{"formula": "monoclinic HfO2", "sg": "P21/c, #14", "case": "indium-vacancy pair (InHf–VO), charge -2, spin 1/2, on the O site with 3 Hf at a mean 2.08 Å, about C1 symmetry, nucleus: Hf with 6 O at 2.10 to 2.24 Å, with the most spin", "xc": "PBEsol on HSE06 geometries", "atomic spin population (Voronoi partitioning) [electrons]": 0.306}
{"formula": "cubic C", "sg": "Fd-3m, #227", "case": "substitutional fluorine atom (FC), charge +2, spin 1/2, about C3v symmetry, nucleus: C with 4 C at 1.53 to 1.55 Å, 2.53 Å from the atom with the most spin, mean of 3 alike, the lower in isotropic coupling's size of 2 such", "xc": "r²SCAN on HSE06 geometries", "atomic spin population (Voronoi partitioning) [electrons]": 0.005}